Computed values

## amorphous 5:1:3 indium-gallium-zinc oxide, O atom (neighbours Ga at 1.88 Å (which has 3 O), In at 2.05 Å (5 O), In at 2.18 Å (6 O); 2.96 Å from the defect) at an O vacancy (charge 0; the missing O was bonded to 1 In, 1 Ga and 1 Zn; nearest metals Ga at 1.4 Å, Zn at 1.6 Å, In at 2.1 Å, Zn at 3.3 Å and Zn at 3.4 Å), spectral broadening 1 eV, measured ZnO peak used as the energy calibration standard
r2SCAN with a full core hole results
remark: such values missed their lab check; a learned potential made the glass
photon energy at which the O K-edge absorption cross section first reaches 0.25 Mb: 531.77 eV
absorption-weighted mean photon energy ⟨E⟩ at the O K edge from 528 to 548 eV: 538.20 eV
energy of the 1st of 3 peaks in the oxygen K-edge X-ray absorption spectrum: 533.4 eV
O K-edge NEXAFS peak energy (2nd peak out of 3): 536.9 eV
oxygen K-edge NEXAFS peak position (3rd peak out of 3): 543.8 eV

## gaseous PH2I, name: iodophosphine
binary-encounter-Bethe (BEB) theory on G0W0 levels//ωB97X-D3(BJ) results
remark: this method missed its lab check
peak electron-impact total ionization cross section (TICS): 10.3 Å²

## Ir(CH2CHCH2)(CO)3* → Ir(CH2CHCH2)(CO)2* + CO* on Ir(211) precovered with 7.7 O atoms/nm², slab area 1.82 × 10⁻¹⁴ cm² per cell
rev-vdW-DF2 results
remark: this method missed its lab check on clean surfaces' barriers
apparent activation energy relative to the gas-phase reactant: -2.24 eV

## P interfacial diffusion along the coincidence boundary between Cu(111) and 3C-SiC(111) terminated by Si, 13:9 lattice match, 13.9° rotation, strains of -1.4% and -1.4% in SiC
r²SCAN results
remark: this method missed its lab check; an idealized interface
sum of migration energy along [-101] and any defect formation energy: 2.26 eV
sum of migration energy along [1-21] and any defect formation energy: 2.26 eV

## exchange reaction Ti(CH3)Cl3(g) + SiCl4(g) → TiCl4(g) + SiCl3CH3(g)
transition-state theory with Eckart tunneling on ωB97M-V//ωB97X-D3(BJ) results
remark: not checked against measurements
common logarithm of the high-pressure limiting rate coefficient in cm³ molecule⁻¹ s⁻¹ at 100 °C: -37.8
common logarithm of the high-pressure limiting rate coefficient in cm³ molecule⁻¹ s⁻¹ at 200 °C: -33.2
common logarithm of the high-pressure limiting rate coefficient in cm³ molecule⁻¹ s⁻¹ at 300 °C: -30.2
common logarithm of the high-pressure limiting rate coefficient in cm³ molecule⁻¹ s⁻¹ at 400 °C: -28.0

## InGaZnO4 (R3m) with B on 6.25% of the Ga sites (7.7×10²⁰ cm⁻³), crystal with Ga and Zn in separate layers, periodic array of neutral dopants, at the undoped r2SCAN lattice, site symmetry m, no spin-orbit coupling
LAK on r2SCAN geometries results
remark: not checked against measurements; the valence band edge is ill-defined
energy shift upon doping of the lowest component of the split valence band maximum: -0.153 eV
Bloch spectral weight of the lowest level of the split VBM: 58 %
doping-induced shift of the second-lowest sublevel of the split valence band edge: 0.267 eV
spectral weight carried by the second-lowest component of the split valence band maximum: 32 %

## zinc blende cadmium telluride, Pd_Cd defect, M_tot = 2 μ_B at q = 0, M_tot = 1 μ_B at q = -1
DD-r2SCAN results
remark: such values missed their lab check
vertical emission energy for recombination of a conduction band electron with the defect in charge state 0: 0.68 eV
vertical absorption energy for exciting an electron from the defect at charge -1 to the conduction band: 1.07 eV
photon energy of vertical emission on hole capture at charge -1, if radiative: 0.72 eV
vertical photoionization energy for hole emission from charge state 0: 1.12 eV

## amorphous In-Zn oxide (In:Zn = 2:1), O atom (bonded to 4 In; 3.43 Å from the defect) at an O vacancy (charge 0; the missing O was bonded to 4 In; nearest metals In at 1.7 Å, In at 2.4 Å, In at 2.5 Å, In at 2.8 Å and Zn at 3.7 Å)
LAK on r2SCAN geometries results
remark: such values missed their lab check; a learned potential made the glass; includes a lasting rearrangement of the glass
¹⁷O C_Q: -2.67 MHz

## Al–P bond cleavage in AlCl2(H2O)-PH2 (a cluster model of AlP) by HBr in aqueous solution, reactants plus 3 explicit H2O, preformed etchant complex conc. 1 M, incoming group attaches to the metal first
ωB97M-V/SMD//B3LYP-D4 results
remark: this method missed its lab check; includes the metal's uptake of water; the metal may hold too few waters
free energy of the pre-reaction complex with respect to the isolated reactants at 25 °C: 9.0 kJ/mol
free energy ΔG at 25 °C of the first activated complex, for transfer of H, taking the separated reactants as zero: 32.0 kJ/mol
free energy of the first intermediate with respect to the isolated reactants, bond intact and no new non-aqua group on the metal, 25 °C: -91.3 kJ/mol
ΔG‡(TS2) with respect to the separated reactants for Al–Br bond formation at 25 °C: -46.2 kJ/mol
G_rel of intermediate 2 after coordination of a new non-water ligand to the metal and before bond cleavage (25 °C, reference: separated reactants): -65.8 kJ/mol
G_rel of the 3rd TS (Al-P bond-breaking step, T = 25 °C, zero at isolated reactants): -64.5 kJ/mol

## short-circuited WN/wz-Zn0.67Mg0.33O/WN heterostructure (W-terminated electrodes, all layers (0001)-oriented), 8 cation planes thick, ordered alloy with zigzag chains of the rarer cation, NiAs-type WN strained to fit the film, single domain
RPBE on r2SCAN+rVV10 geometries results
remark: the same calculation in r2SCAN+rVV10 missed its lab check; an interface reacted; carriers spilled into the film in r2SCAN+rVV10, so barriers and fields reflect a pinned band edge, not the interface; includes any change in the interface's bonding
Φ_n(P away from electrode) − Φ_n(P toward electrode): 0.17 eV

## luzonite Ga3AlAs4, Sn_Al defect, chemically ordered alloy
r2SCAN with HSE06 band edges + a hydrogenic model with r2SCAN's band mass results
remark: this method missed its lab check
transition level ε(1+/0) measured from the VBM: 1.66 eV
transition level ε(1+/0) measured down from the CBM: 0.01 eV

## Nb4N3 (I4/mmm, #139), Bi_N defect, lowest-energy inequivalent site, rich limits bounded by the elemental phases or spontaneous vacancy formation, competing compounds not considered
optB86b-vdW on r2SCAN geometries results
remark: not checked against measurements
dissolution energy of Bi from bulk Bi (Nb-rich): 8.34 eV
dissolution energy of Bi from bulk Bi (N-rich): 11.03 eV

## (111) face of silicon with one hydrogen atom bonded to each outermost atom, recoil ejection of H from the surface, highest-lying H (1 H-Si bond to the surface) kicked 50° from the outward normal at a random open azimuth, 1.15 nm² in-plane cell, 0 K
PBEsol on r2SCAN geometries results
remark: the same calculation in r2SCAN missed its lab check on differences between elements' cohesive energies
energy cost of removing a neutral hydrogen atom with all atomic positions fixed: 3.51 eV

## amorphous Ga2O3 (a-Ga2O3), O atom (neighbours Ga at 1.84 Å (which has 4 O), Ga at 1.88 Å (5 O), Ga at 1.89 Å (4 O)), sample 5, generated by quenching, no defect introduced, smeared by 1 eV, energy axis anchored to the peak position measured for ZnO
LAK with a full core hole on r2SCAN geometries results
remark: not checked against measurements; a learned potential made the glass
O K-edge absorption cross section at the 1st of 3 peaks: 1.27 Mb
oxygen K-edge photoabsorption cross section at peak 2 of 3: 1.21 Mb
O K-edge NEXAFS cross section at the 3rd of 3 maxima: 0.34 Mb

## Sb in place of Si at the coincident-lattice interface between the Si-terminated (111) face of NiSi2 and the N-terminated (111) face of TiN, one impurity atom per 0.88 nm², near-coincidence match of 7:12 surface cells, in-plane rotation 10.9°, misfit accommodated by straining TiN -2.8% and -2.8%
r²SCAN results
remark: not checked against measurements; an idealized interface, with no sites tried inside the TiN; the fracture surfaces are metastable; the conductor would break within itself first
energy to move a solute from a substitutional site in bulk NiSi2 to the NiSi2 fracture surface (negative if bound): -3.40 eV

## the gas-phase ligand exchange WBr5 + Al(CH3)3 → W(CH3)Br4 + Al(CH3)2Br
r2SCAN-D4//ωB97X-D3(BJ) results
remark: not checked against measurements; strong spin-orbit coupling is left out
heat of reaction ΔH at 298 K: -69.1 kJ/mol

## 2H-stacked WSe2 (P63/mmc) in which phosphorus substitutes for 2.08% of the selenium atoms (impurity density 6.7×10²⁰ cm⁻³), periodically doped bulk layered solid, neutral dopants, cell held at the pristine r2SCAN+rVV10 size and shape, no spin-orbit interaction
TASK on r2SCAN+rVV10 geometries results
remark: the same calculation in HSE06 missed its lab check; the sampled k-points may miss some valleys
optical effective mass of holes m*_opt: 0.861 mₑ
ħω_p: 1.04 eV

## cubic BAs (F-43m), Cu on B's site, in its lowest form at each charge
DD-r2SCAN results
remark: not checked against measurements
relaxation volume in charge state -2 with the Fermi level at the valence band maximum: 11.3 Å3
relaxation volume for q = -2, E_F at the CBM: 13.3 Å3
slope of defect formation energy vs. (001) biaxial tensile strain, charge state -2, Fermi level at VBM: -157 meV/%
formation energy change per unit tensile strain under [110] uniaxial stress, q = -2, E_F at the valence band maximum: -77 meV/%

## Ru(dmpd)2 adsorbed on Ru(0001) precovered with 5.0 O per nm², 1.59 nm² cell, dmpd: 2,4-dimethylpentadienyl
rev-vdW-DF2 results
d(C_ads–Ru_surf), shortest: 2.19 angstrom
longest intra-adsorbate Ru-C bond length: 2.53 angstrom
max. C-C bond length (adsorbate): 1.52 angstrom
d_C–H of the adsorbed species: 1.15 angstrom

## Cl on O's site in amorphous In-Ga-Zn oxide (In:Ga:Zn = 3:2:1), mean over sites
r²SCAN results
remark: a learned potential made the glass; not checked against measurements
ΔE_rxn of O vacancy filling (½Cl2 reference, charge +2 → +1, E_F = E_C, negative when favored): -2.03 eV

## gaseous B(NH2)(NHtBu)2⁺, doublet, cation of: aminobis(tert-butylamino)borane
ωB97X-D3(BJ) results
lowest Hirshfeld spin population on one tert-butylamido ligand: 0.40
highest Hirshfeld spin population on one tert-butylamido ligand: 0.62

## Ce-doped polar orthorhombic ZrO2 (Pca2₁) with Ce on 12.5% of cation sites, coherent with the (111) plane of the polar phase at 0% biaxial strain, in its own most stable orientation, one SQS supercell (Zr28Ce4O64)
HSE06 on r2SCAN+rVV10 geometries results
remark: not checked against measurements
relative energy with respect to the ferroelectric Pca2_1 film: 0.0 meV per formula unit

## adsorbate-free wurtzite-type ZnO(10-10), etch step SOCl2(g) → Cl (on 2 Zn) + SOCl (on 1 O and 1 Zn), with the surface's Zn-O formed, and Zn-O parted (SOCl2 breaking its S-Cl bond), simulation box with 1.34 nm² in-plane area
r2SCAN+rVV10 results
remark: not checked against measurements; no saddle was found; the barrier from the intact adsorbed state is unknown
activation barrier with respect to the path's initial configuration: 0.00 eV

## amorphous 1:4:1 indium-gallium-zinc oxide, Ga atom (bonded to 5 O at 1.84 to 2.12 Å), quenched structure 8, no defects
HSE06 on r2SCAN geometries results
remark: such values missed their lab check; a learned potential made the glass
gallium-71 quadrupolar coupling C_Q: 9.7 MHz